With PET-OMAD-S (machine-learned potential), we obtain for Mg2Ti2Pd (I4/mmm) a lowest ω_opt(Γ) (< 0 if imaginary) of 109.6 cm^-1.

With rVV10, we obtain for InGeCrF6 (P3) (-0.75% axial strain in the [11-20] direction) a lowest ω_opt(Γ) (< 0 if imaginary) of 53.82 cm^-1.

With PBEsol, we obtain for Cs4Br3I (Cmmm) (in the Fr4Br3I lattice) a lowest ω_opt(Γ) (< 0 if imaginary) of 25.13 cm^-1, an ε∞ (isotropic average) of 2.622 and a directionally averaged long-wavelength refractive index of 1.619.

With PBEsol, we obtain for Mg3In2O6 (R3m) a lowest ω_opt(Γ) (< 0 if imaginary) of 57.56 cm^-1, an ε∞ (isotropic average) of 3.944 and a directionally averaged long-wavelength refractive index of 1.986.

With PET-OMat-S (machine-learned potential), we obtain for Sn7SSe5Te (R3m) a lowest ω_opt(Γ) (< 0 if imaginary) of 15.75 cm^-1.

With PBEsol, we obtain for In2ZnGeN4 (Pm) a lowest ω_opt(Γ) (< 0 if imaginary) of 83.24 cm^-1.

Calculations on Zr2Au2GaAl (P-6m2) with PBEsol yield a lowest ω_opt(Γ) (< 0 if imaginary) of -61.21 cm^-1.

With HSE06, we obtain for stannite Cu2ZnGeS4 (I-42m) a lowest ω_opt(Γ) (< 0 if imaginary) of 81.97 cm^-1.

Calculations on Fe3CoMn2 (P4/mmm) (at a pressure of 5 GPa) with r²SCAN (remark: doubtful) yield a lowest ω_opt(Γ) (< 0 if imaginary) of 98.53 cm^-1.

With PBEsol, we obtain for BaCuAs2 (Cmcm) a lowest ω_opt(Γ) (< 0 if imaginary) of 73.18 cm^-1.

Calculations on Cs2MnCl4Br2 (I4/mmm) with BLYP yield a lowest ω_opt(Γ) (< 0 if imaginary) of 40.23 cm^-1.

With rVV10, we obtain for Ti3Te2 (I4/mmm) a lowest ω_opt(Γ) (< 0 if imaginary) of 60.15 cm^-1.